According to rev-vdW-DF2, O adatom on Ru(0001) already carrying 2.9 PF3 species/nm² (periodic surface cell of 1.02 square nanometres) (remark: this method missed its lab check on clean surfaces) has a reaction energy of formation from gaseous H2O and gaseous H2 of -0.58 eV and a shift in adsorption energy vs. the clean surface (positive if weaker) of 0.05 eV.